DFT results

α-Si3N4 [P31c], C on Si's site, on the 6c site with 4 N neighbours at a mean 1.74 Å, in the growth that favours it most, with chemical potentials relative to the elements of 0 eV for C and -1.6 eV for Si by r2SCAN with HSE06 band edges + a polaron self-interaction correction (remark: not checked against measurements) → E_f(q = +1, EF = E_VBM) 3.52 eV
MgZnO2 (Pmc2₁) with 12.5% Ge substitution for Mg (2.6×10²¹ cm⁻³), ordered alloy phase, periodic dopants in the neutral charge state, undoped r2SCAN lattice vectors, spin-orbit effects omitted by TASK on r2SCAN geometries (remark: not checked against measurements; the host is distorted throughout the cell; one dopant per cell can't show mixed charge states) → ratio of free-carrier concentration in the host bands to dopant concentration 0.00
amorphous In-Ga-Zn oxide (In:Ga:Zn = 1:3:2), O atom (of a hydroxyl; neighbours Zn at 2.01 Å (which has 4 O), In at 2.21 Å (5 O), Zn at 2.23 Å (4 O); H at 0.971 Å; 0.97 Å from the defect) at interstitial H (charge +1; as a hydroxyl; nearest metals Zn at 2.4 Å, In at 2.5 Å, Zn at 2.6 Å, Ga at 2.8 Å and Zn at 3.5 Å) by r2SCAN ΔSCF (remark: a learned potential made the glass; without the cell's charged background, about 0.2 eV higher per unit of positive charge) → O 1s binding energy relative to the average for oxygen in the defect-free film 1.46 eV
monoclinic zirconium oxide [P2_1/c], substitutional scandium on the zirconium site, charge +1, spin 1, about C1 symmetry, nucleus: O with 2 Zr at 2.04 to 2.08 Å and 1 Sc at 2.17 Å, 2.57 Å from the atom with the most spin by HSE (remark: a lower, rearranged state exists) → isotropic ¹⁷O hyperfine constant A_iso -7.03 MHz, ¹⁷O dipolar hyperfine coupling T (A∥ = a_iso + 2T) -6.77 MHz, e²qQ/h for ¹⁷O -1.42 MHz, EFG asymmetry parameter η 0.67, N↑ − N↓ in the atom's Voronoi cell 0.080 electrons, atomic s spin population ρs (PAW sphere) 0.002 electrons